compound & system & method & remark & position of the 0/-2 defect level above the bixbyite In2O3 valence band maximum [eV] \\
\hline
interstitial O near the interface of amorphous Al2O3 on bixbyite In2O3(001) & 0.0 Å into the amorphous Al2O3 from interface 2, bonded to 2 Al + 1 O at charge +2, bonded to 4 In at charge -2 & HISS & one site in one model; the defect moves or rebonds away from this site; the same calculation in HSE06 missed its lab check & 3.19 \\